Simulation summary

1. tetragonal LiCaAl3N4 (space group I41/a): r2SCAN effective mass of electrons 0.73 m₀